First-principles data

formula	space group	system	theory	remark	result
diamond cubic Si	-	defect pair of substitutional Pt and F in an interstitial position (Pt_Si–F_i), net magnetization 1 μB (q = 0), 0 μB (q = -1), metastable geometry for q = -1	HISS	such barriers missed their lab check, and real ones can be far lower	classical electron capture barrier at charge 0 from the configuration coordinate diagram 0.02 eV; Marcus-theory energy barrier to electron capture, initial charge 0 0.02 eV; non-radiative hole-capture barrier by Marcus theory, starting from charge state -1 1.78 eV
ferroelectric orthorhombic HfO2	-	W incorporated on the Hf sublattice (WHf), M_tot = 3 μ_B at q = -1, M_tot = 2 μ_B at q = -2	DFT-r2SCAN	one charge is never the lowest (negative U); such barriers missed their lab check, and real ones can be far lower	classical hole-capture energy barrier from the crossing of the configuration-coordinate curves, initial charge -2 2.44 eV
monoclinic ZrO2	P21/c	C in an interstitial position (C_i), net magnetization 0 μB (q = 0), 1 μB (q = -1), metastable geometry for q = 0	DFT-HSE06	one charge is never the lowest (negative U); from an extrapolated curve; such barriers missed their lab check, and real ones can be far lower	classical electron capture barrier at charge 0 from the configuration coordinate diagram 0.01 eV
alpha-Al2O3	-	Ni in an interstitial position (Ni_i), M_tot = 1 μ_B at q = +3, M_tot = 2 μ_B at q = +2	DFT-r2SCAN	such barriers missed their lab check, and real ones can be far lower	classical hole-capture energy barrier from the crossing of the configuration-coordinate curves, initial charge +2 0.22 eV
cubic Y2O3	-	Bi incorporated on the Y sublattice (BiY), Y site, CN = 6 (O), d_avg = 2.28 Å, M = 1 μB (q = -1), 0 μB (q = -2), metastable at q = -1	DFT-HSE06	one charge is never the lowest (negative U); such barriers missed their lab check, and real ones can be far lower	classical electron capture barrier at charge -1 from the configuration coordinate diagram 0.00 eV; Marcus-theory energy barrier to electron capture, initial charge -1 0.00 eV
hexagonal La2O3	-	Sc incorporated on the La sublattice (ScLa), M_tot = 1 μ_B at q = +1, M_tot = 0 μ_B at q = 0	DFT-r2SCAN	one charge would lose its carrier to a band; the host also self-traps holes; from an extrapolated curve; such barriers missed their lab check, and real ones can be far lower	classical hole-capture energy barrier from the crossing of the configuration-coordinate curves, initial charge 0 0.15 eV; non-radiative hole-capture barrier by Marcus theory, starting from charge state 0 0.17 eV
bixbyite In2O3	Ia-3	defect pair of Ga incorporated on the In sublattice and an In-site vacancy (GaIn–VIn), 6-fold O-coordinated In site (mean distance 2.19 Å) and 6-fold O-coordinated In site (mean distance 2.19 Å), total magnetic moment 0 μB for q = -1 and 1 μB for q = -2, metastable configuration for q = -1	DFT-HSE06	a lower electronic state was found; one charge is never the lowest (negative U); one vibration describes it poorly; such barriers missed their lab check, and real ones can be far lower	classical electron capture barrier at charge -1 from the configuration coordinate diagram 0.98 eV
wurtzite AlN	P63mc	vanadium incorporated on the Al sublattice, M_tot = 2 μ_B at q = 0, M_tot = 3 μ_B at q = -1	DD-r²SCAN	such barriers missed their lab check, and real ones can be far lower	classical electron capture barrier at charge 0 from the configuration coordinate diagram 0.18 eV; Marcus-theory energy barrier to electron capture, initial charge 0 0.15 eV
InGaZnO4	P2/m	defect pair of Li incorporated on the Zn sublattice and Li incorporated on the Zn sublattice (LiZn–LiZn), ordered cation arrangement, net magnetization 1 μB (q = +1), 0 μB (q = 0)	HISS	such barriers missed their lab check, and real ones can be far lower	classical electron capture barrier at charge +1 from the configuration coordinate diagram 0.65 eV
4H-SiC	-	defect pair of Ge incorporated on the Si sublattice and S incorporated on the C sublattice (GeSi–SC), C(h) and Si(h) sites, M = 1 μB (q = +1) and 0 μB (q = 0)	DD-r²SCAN	the pair isn't bound at some charges; such barriers missed their lab check, and real ones can be far lower	classical electron capture barrier at charge +1 from the configuration coordinate diagram 0.03 eV; Marcus-theory energy barrier to electron capture, initial charge +1 0.00 eV
rutile GeO2	-	Mo incorporated on the Ge sublattice (MoGe), M_tot = 2 μ_B at q = 0, M_tot = 3 μ_B at q = -1	DFT-r2SCAN	one charge would lose its carrier to a band; such barriers missed their lab check, and real ones can be far lower	classical electron capture barrier at charge 0 from the configuration coordinate diagram 0.49 eV; classical hole-capture energy barrier from the crossing of the configuration-coordinate curves, initial charge -1 1.46 eV
beta-Ga2O3	C2/m	Li on Ga's site next to a vacancy of O, on the Ga site with 4 O neighbours at a mean 1.84 Å and the O site with 3 Ga neighbours at a mean 1.91 Å, net spin 1 μB at charge +1 and 0 μB at charge 0	HISS	the host also self-traps holes; from an extrapolated curve; such barriers missed their lab check, and real ones can be far lower	classical hole-capture energy barrier from the crossing of the configuration-coordinate curves, initial charge 0 0.01 eV
MgO	Fm-3m	Ge on Mg's site, net spin 0 μB at charge +2 and 1 μB at charge +1	DD-r²SCAN	one charge is never the lowest (negative U); from an extrapolated curve; such barriers missed their lab check, and real ones can be far lower	classical electron capture barrier at charge +2 from the configuration coordinate diagram 0.05 eV; Marcus-theory energy barrier to electron capture, initial charge +2 0.02 eV; non-radiative hole-capture barrier by Marcus theory, starting from charge state +1 1.37 eV
α-quartz SiO2	-	defect pair of F incorporated on the O sublattice and an O-site vacancy (FO–VO), net magnetization 1 μB (q = +2), 0 μB (q = +1), metastable geometry for q = +2	DFT-HSE06	one charge is never the lowest (negative U); the pair isn't bound at some charges; the carrier changes its orbital on the way; from an extrapolated curve; such barriers missed their lab check, and real ones can be far lower	classical hole-capture energy barrier from the crossing of the configuration-coordinate curves, initial charge +1 0.57 eV; non-radiative hole-capture barrier by Marcus theory, starting from charge state +1 0.58 eV
cubic ZnTe	-	Zn-site vacancy (VZn), M_tot = 1 μ_B at q = -1, M_tot = 0 μ_B at q = -2	DFT-r2SCAN	depends on the cell's size; from an extrapolated curve; such barriers missed their lab check, and real ones can be far lower	classical hole-capture energy barrier from the crossing of the configuration-coordinate curves, initial charge -2 0.43 eV
β-Si3N4	-	defect pair of Mg incorporated on the Si sublattice and Si on the N site (MgSi–SiN), N site, CN = 3 (Si), d_avg = 1.73 Å, M = 1 μB (q = 0), 0 μB (q = -1), metastable at q = -1	DD-r²SCAN	such barriers missed their lab check, and real ones can be far lower	classical electron capture barrier at charge 0 from the configuration coordinate diagram 0.78 eV; Marcus-theory energy barrier to electron capture, initial charge 0 0.63 eV
diamond-cubic Ge	Fd-3m	defect pair of substitutional C and substitutional P (CGe–PGe), M_tot = 0 μ_B at q = +1, M_tot = 1 μ_B at q = 0	DFT-HSE06	a lower electronic state was found; the pair isn't bound at some charges; the carrier changes its orbital on the way; one vibration describes it poorly; from an extrapolated curve; such barriers missed their lab check, and real ones can be far lower	classical electron capture barrier at charge +1 from the configuration coordinate diagram 0.07 eV; Marcus-theory energy barrier to electron capture, initial charge +1 0.05 eV; non-radiative hole-capture barrier by Marcus theory, starting from charge state 0 0.02 eV
ordered Hf0.5Zr0.5O2	Pc	Ti incorporated on the Hf sublattice (TiHf), M_tot = 1 μ_B at q = +1, M_tot = 0 μ_B at q = 0	HISS	the same atoms are lower as another defect; the carrier changes its orbital on the way; the host also self-traps holes; from an extrapolated curve; such barriers missed their lab check, and real ones can be far lower	classical hole-capture energy barrier from the crossing of the configuration-coordinate curves, initial charge 0 0.03 eV
zinc-blende ZnSe	F-43m	vacancy of Zn, net spin 0 μB at charge 0 and 1 μB at charge -1, in a metastable form at charge -1	DFT-r2SCAN	the spin is unsure; one vibration describes it poorly; one charge would lose its carrier to a band; such barriers missed their lab check, and real ones can be far lower	classical electron capture barrier at charge 0 from the configuration coordinate diagram 0.00 eV
alpha-GaN	-	defect pair of Mn incorporated on the Ga sublattice and a N-site vacancy (MnGa–VN), M_tot = 5 μ_B at q = 0, M_tot = 4 μ_B at q = -1	DFT-HSE06	such barriers missed their lab check, and real ones can be far lower	classical electron capture barrier at charge 0 from the configuration coordinate diagram 0.12 eV; Marcus-theory energy barrier to electron capture, initial charge 0 0.12 eV; classical hole-capture energy barrier from the crossing of the configuration-coordinate curves, initial charge -1 2.37 eV; non-radiative hole-capture barrier by Marcus theory, starting from charge state -1 1.97 eV
cubic BAs	-	Ti incorporated on the B sublattice (TiB), M_tot = 1 μ_B at q = 0, M_tot = 2 μ_B at q = -1	DFT-r2SCAN	such barriers missed their lab check, and real ones can be far lower	classical electron capture barrier at charge 0 from the configuration coordinate diagram 0.82 eV; Marcus-theory energy barrier to electron capture, initial charge 0 0.80 eV
zincite (ZnO)	-	defect pair of Cu incorporated on the Zn sublattice and H in an interstitial position (Cu_Zn–H_i), M_tot = 1 μ_B at q = +1, M_tot = 0 μ_B at q = 0	DFT-r2SCAN	such barriers missed their lab check, and real ones can be far lower	classical electron capture barrier at charge +1 from the configuration coordinate diagram 0.02 eV; Marcus-theory energy barrier to electron capture, initial charge +1 0.02 eV; classical hole-capture energy barrier from the crossing of the configuration-coordinate curves, initial charge 0 0.00 eV; non-radiative hole-capture barrier by Marcus theory, starting from charge state 0 0.00 eV
anatase TiO2	I41/amd	Y on Ti's site, net spin 1 μB at charge 0 and 0 μB at charge -1	DFT-r2SCAN	the same atoms are lower as another defect; the host also self-traps holes; from an extrapolated curve; such barriers missed their lab check, and real ones can be far lower	classical hole-capture energy barrier from the crossing of the configuration-coordinate curves, initial charge -1 0.14 eV; non-radiative hole-capture barrier by Marcus theory, starting from charge state -1 0.16 eV
rhombohedral LaAlO3	-	N incorporated on the O sublattice (NO), M_tot = 2 μ_B at q = +1, M_tot = 1 μ_B at q = 0	DFT-r2SCAN	one charge is never the lowest (negative U); the spin is unsure; the carrier changes its orbital on the way; from an extrapolated curve; such barriers missed their lab check, and real ones can be far lower	classical electron capture barrier at charge +1 from the configuration coordinate diagram 2.18 eV